Mg4Se3S5 (No. 1) was studied in LDA, where its ΔHf equals -0.9 eV/atom.
Within PET-OMAD-S (machine-learned potential), WMoSrBaO8 (No. 82) (remark: without LO-TO splitting) is found to have a highest Γ-point phonon frequency of 904 cm-1.
Within PBE, the Ba-Ti-Au-Al compound BaTiAu4Al4 (No. 99) is found to have a density of 8.693 g/cc, an average nearest-neighbor distance of 2.685 Å, a lattice parameter a of 4.403 Å, a unit-cell edge length c of 10.65 Å and an average distance from the Ti site to its 16 nearest neighbors of 3.312 Å.
magnesium mercury zinc sulfide (MgHgZnS3) (No. 156) was studied in GW (G0W0@PBE), where its theoretical electronic band gap equals 1.6 eV.
A 2D slab of molybdenum oxide (MoO3) (ε_biax = +0.75% in plane) was studied in PBEsol, where its me* equals 0.63 m₀.
the Fe-Mo compound FeMo7 (No. 229) was studied in EAM (force field), where its K0 equals 234 GPa.
NbSi5C6 (No. 156) was studied in r2SCAN, where its average volume per atom equals 11 Å³ per atom.
In the lab, Si (Fd-3m) shows a smallest direct gap of 3.4 eV (diamond, approximate). Within GW (G0W0@PBE), Si-I is found to have a theoretical lowest direct band-gap energy E_dir of 3.176 eV.